{"formula": "thermal ALD of W on W(110) using WF6 and N2H4", "case": "doses: 10 Pa for 2 s then 100 Pa for 10 s, with 5 s purges", "xc": "a mean-field microkinetic model on rev-vdW-DF2 (worse than guessing on published processes)", "remark": "this model missed its lab check; saturation is unsure, as dense layers rebuild the surface; no growth of W, with solid W2N favoured; that may be false, as this functional puts deposition too far uphill", "net W growth per cycle (100 °C) [atoms/nm²]": 0.00, "net W growth per cycle (200 °C) [atoms/nm²]": 0.00, "net W growth per cycle (300 °C) [atoms/nm²]": 0.044}